Compound; Space group; Case; Theory; Remark; Result
reaction HCl* → Cl* + H* on Ni-terminated δ-Ni2Si(100) (axes b < a < c) precovered with 5.7 Cl per nm²; -; 1.05 nm² cell; r2SCAN+rVV10//rev-vdW-DF2; "the same calculation in rev-vdW-DF2 missed its lab check on clean surfaces' barriers; the clean surface's value is doubtful"; transition-state energy relative to that on the clean surface, both referenced to the gas phase -0.03 eV
P on In's site near the interface of Al2O3 on In-terminated InP(001); -; 0.4 Å into the InP from interface 1, the upper cation-terminated (001) face of InP against Al2O3, at a site bonded to 3 O + 2 P; r2SCAN; "one site in one model; a charge may be bound only by the small cell; the same calculation in HSE06 missed its lab check"; "Hubbard U of the defect level, U_eff, with q = 0 as the middle charge state 1.21 eV; Hubbard U of the defect level, U_eff, with q = -1 as the middle charge state -0.32 eV"
silicon dioxide; P4_12_12, #92; decohesion between adjacent (101) planes, α-cristobalite structure, cut between atomic planes 0.43 Å apart, with O outermost on both sides; PBEsol on rescaled r2SCAN geometries; "not checked against measurements; may depend on the slab's thickness; the slab may have begun to change phase, so it may depend on the thickness; the clean faces are a reconstruction, which may need heat to form"; relaxed work of separation W_sep in the 1×1 surface cell (both surfaces combined) 1.558 J/m²
silicon carbodiimide nitride; Aea2, #41; ruthenium substituting for carbon, with chemical potentials relative to the elements of 0 eV for Ru and 0 eV for C; r2SCAN with HSE06 band edges; "the host itself is unstable; the chemical potentials are unsure; not converged with the cell's size; not checked against measurements"; "formation energy in the +2 charge state with the Fermi level at the valence band maximum 2.67 eV; formation energy in the +1 charge state with the Fermi level at the valence band maximum 3.02 eV; formation energy in the 0 charge state with the Fermi level at the valence band maximum 5.11 eV; formation energy in the -1 charge state with the Fermi level at the valence band maximum 7.82 eV; formation energy in the -2 charge state with the Fermi level at the valence band maximum 12.07 eV; ΔH_f (E_F = E_VBM + E_g/2) 4.93 eV"
H2O adsorbed on Mo(321) with a precoverage of 1.2 C6H6 nm⁻²; -; 1.67 nm² cell; r2SCAN+rVV10//rev-vdW-DF2; the same calculation in rev-vdW-DF2 missed its lab check on clean surfaces; binding energy to the surface (negative if bound) -0.97 eV
amorphous Ga-Zn-O with Ga:Zn = 5:1; -; "O atom (neighbours Ga at 1.81 Å (which has 4 O), Ga at 1.93 Å (5 O), Zn at 1.97 Å (4 O); 2.85 Å from the defect) at an O vacancy (charge +2; the missing O was bonded to 2 Ga and 1 Zn; nearest metals Ga at 1.6 Å, Ga at 2.4 Å, Zn at 2.8 Å, Ga at 3.4 Å and Ga at 3.6 Å)"; LAK on r2SCAN geometries; "such values missed their lab check; a learned potential made the glass"; "¹⁷O quadrupole coupling constant (C_Q) 5.97 MHz; electric field gradient asymmetry parameter 0.09"
In2O3 (amorphous); -; reaction In-O + H2 → In-H + H-O of one molecule with one In-O bond, at one 2.24 Å bond picked as typical, with the attacked In bonded to 6 O, and the leaving O to 4 In at angles of 97°, 99° and 111° to the bond; rev-vdW-DF2 on r2SCAN+rVV10 geometries; "not checked against measurements; a learned potential made the glass; the search is unsure in glasses with a metal"; energy of the pre-reaction complex relative to the gas-phase molecule and the bare glass 1.41 eV
bare GaN(10-10); -; C atom (bonded to O and 2 C, and to N of the surface) of intact adsorbed acetylacetone (enol), coverage 1.01 per nm²; HSE06 ΔSCF on r2SCAN+rVV10 geometries; "its lab check passed, but had no case like this; at best metastable, as a reacted form is lower"; C 1s core-level binding energy (CLBE, from the surface's pre-adsorption vacuum level, aligned to one measured peak) 292.31 eV
zinc blende indium(III) phosphide; -; hydrogen interstitial paired with nitrogen substituting for phosphorus, charge +1, C3v symmetry; RPBE at r2SCAN's lattice; -; d(H–N) at the defect (64-atom host supercell, 1 k-point) 1.032 angstrom
alpha-aluminum oxide; -; zirconium substituting for aluminum paired with germanium substituting for aluminum, charge +1, spin 1/2, about C3 symmetry, nucleus: Al with 6 O at 1.83 to 1.98 Å, 3.41 Å from the atom with the most spin, mean of 3 alike; r2SCAN on HSE06 geometries; this charge is never the stable one; "quadrupole coupling constant C_Q(²⁷Al) 2.74 MHz; Voronoi spin population of the atom 0.002 electrons"
P21/c HfO2 with 9.38% of the cations replaced by La and 9.38% by V; -; stress-free, one quasi-random Hf26La3V3O64 cell; r2SCAN; not checked against measurements; mean optical dielectric constant 4.85
intermediate of the gas-phase ligand exchange PtH(CH3)2Cp + AlH3 → PtH2(CH3)Cp + AlH2(CH3); -; singlet, with both the old and the new bonds; ωB97X-D3(BJ); -; "Al-C bond distance (bond that forms during the reaction) 2.11 angstrom; MBO of the Al–C bond that forms in the reaction 0.64"
polar orthorhombic hafnia; Pca2_1, #29; silicon substituting for hafnium paired with fluorine substituting for oxygen, charge 0, spin 1/2, on the O site with 3 Hf at a mean 2.10 Å, about C1 symmetry, nucleus: Hf with 7 O at 2.02 to 2.26 Å, 3.39 Å from the atom with the most spin; r2SCAN on HSE06 geometries; "this charge is never the stable one; the electron may be partly the host's own"; Voronoi spin population of the atom 0.010 electrons
H interstitial near the amorphous HfO2/amorphous In2O3 interface; -; 3.4 Å into the amorphous HfO2 from interface 1, bonded to 1 O at charge +1, bonded to 2 Hf at charge -1, Fermi level at the VBM of amorphous In2O3, against H2 molecules; HISS; "one site in one model; not checked against measurements"; E^f (q = 0) 2.42 eV
amorphous multicomponent oxide with In, Ga and Zn cations in a mole ratio of 5:1:3; -; "O atom (bonded to 1 Ga and 2 Zn; to 1 In, 1 Ga and 1 Zn without the defect; 2.97 Å from the defect) at interstitial H (charge -1; as a hydroxyl; nearest metals Ga at 2.3 Å, Zn at 2.4 Å, In at 2.7 Å, Zn at 2.8 Å and In at 2.9 Å)"; r2SCAN; "not checked against measurements; a learned potential made the glass; it may ionize in a larger cell; metals trap two of the electrons, and in HSE06 such forms are almost never as stable as charge +1; includes a lasting rearrangement of the glass; without the cell's charged background, about 0.2 eV higher per unit of positive charge; with the core hole its sign may differ"; "O 1s binding energy shift in the initial-state approximation, relative to the O mean in the pristine film -0.66 eV; initial-state oxygen 1s core-electron binding energy minus that of the same atom without the defect -0.02 eV"
Ta(110) with 3.3 F per nm² on its terrace; -; etch step *TaF2 + *F → TaF3(g) (the Ta is an adatom, and takes F from the terrace), 1.23 nm² cell; rev-vdW-DF2//r2SCAN+rVV10; "not checked against measurements; a structure isn't fully relaxed"; "ΔE_rxn (to separated products) 4.09 eV; E_des(product) 3.17 eV; energy cost of releasing the gaseous product from its lowest adsorbed form found 3.49 eV"
amorphous In-Ga-O with In:Ga = 1:5; -; "O atom (bonded to 1 In and 2 Ga; 3.34 Å from the defect) at interstitial H (charge +1; as a hydroxyl; nearest metals Ga at 2.3 Å, In at 2.4 Å, Ga at 2.5 Å, In at 2.7 Å and Ga at 2.8 Å)"; HSE06 on r2SCAN geometries; "such values missed their lab check; a learned potential made the glass"; ¹⁷O quadrupole coupling constant (C_Q) 4.04 MHz
diamond cubic silicon; Fd-3m, #227; platinum substitutional paired with an arsenic substitutional, net spin 1 μB at charge 0 and 2 μB at charge -1; DD-r2SCAN; "the spin is unsure; such values missed their lab check"; "vertical emission energy for radiative electron capture at charge state 0 0.06 eV; Franck-Condon photoionization energy for electron release from charge -1 0.30 eV; vertical emission energy for recombination of a valence band hole with the defect in charge state -1 0.85 eV; vertical photoionization energy for hole emission from charge state 0 1.08 eV"
titanium aluminide; P4/mmm, #123; freestanding nanowire (growth direction [100], diameter 1.28 nm), indices of the four-atom cell, 32 atoms per repeat, as Al16Ti16; PBEsol on rescaled r2SCAN geometries; this method missed its lab check on elements' work functions; electron work function 3.81 eV
AlN(10-10), with one NH2 on each top Al and one H on each top N; -; "surface N atom (bonded to 3 H and Al; donating an H bond to Br, donating an H bond to N; 0.1 Å above the adsorbate-free surface's top heavy atom) beside reacted HBr (split into Br (with no bond to the surface) and H (on N)), coverage 1.08 per nm²"; PBEsol ΔSCF on r2SCAN+rVV10 geometries; "its lab check passed, but had no case like this; other products may be lower"; "N 1s core-level binding energy (CLBE, from the surface's pre-adsorption vacuum level, aligned to one measured peak) 403.83 eV; binding energy offset of the nitrogen 1s photoemission peak from the substrate's own peak 2.89 eV"
amorphous GeSe2; -; reaction Ge-Se + HBr → Ge-Br + H-Se of one molecule with one Ge-Se bond, at one 2.36 Å bond picked as typical, with the attacked Ge bonded to 4 Se, and the leaving Se to 2 Ge at an angle of 102° to the bond; rev-vdW-DF2 on r2SCAN+rVV10 geometries; "barely checked against measurements; a learned potential made the glass; probably about 0.2 eV too low, to judge by coupled cluster on molecules"; "ΔE‡ (relative to the separated gas molecule and glass) 0.84 eV; transition-state energy above the molecule's lowest state beside the bond 0.31 eV"
cod/Rh(100); -; 1.82 nm² cell, cod: 1,5-cyclooctadiene; r2SCAN+rVV10//rev-vdW-DF2; "not checked against measurements; a forced packing, past saturation"; "adsorption energy per adsorbate averaged over the adlayer, 4.4 per square nanometre, negative if bound -0.69 eV; adsorption energy per adsorbate averaged over the adlayer, 5.0 per square nanometre, negative if bound 0.48 eV"
chlorine-passivated germanium (111) surface; -; reaction GeCl2(g) + Cl* → GeCl3* (insertion in a surface bond) at a surface Ge atom, 1.25 nm² cell; RPBE//r2SCAN+rVV10; not checked against measurements; "pre-reaction adsorption energy, negative when bound 0.16 eV; product energy referenced to the separated reactants 0.98 eV"
rutile titania; -; mercury substituting for titanium, charge -1, spin 1/2, about Ci symmetry, nucleus: O with 2 Ti at 1.89 to 1.90 Å and 1 Hg at 2.11 Å, 2.11 Å from the atom with the most spin, mean of 2 alike; DD-PBE0 on HSE06 geometries; this charge is never the stable one; "isotropic ¹⁷O HFCC -36.0 MHz; axial component of the ¹⁷O hyperfine tensor, (A∥ − A_iso)/2 -12.4 MHz; eQV_zz/h at the ¹⁷O nucleus -4.54 MHz; Voronoi spin population of the atom 0.077 electrons"